Calculated properties

monoclinic ReRhP2 [#11]; r2SCAN+rVV10; E_f: -0.56 eV atom⁻¹
Cr7Ge [C2/m]; DFT-r2SCAN; E_f: 0.06 eV atom⁻¹
orthorhombic Ta3FeRu4 [#55]; DFT-r2SCAN; E_f: -0.28 eV atom⁻¹
cubic PbPtSe [#198]; DFT-r2SCAN; E_f: -0.46 eV atom⁻¹